[r2SCAN meta-GGA] Au2SnP2 (space group Cmcm): volume per atom = 20.6 Å^3/atom
[r²SCAN+rVV10] CdK2SbH (space group P21/m, #11): volume per atom = 28.1 Å^3/atom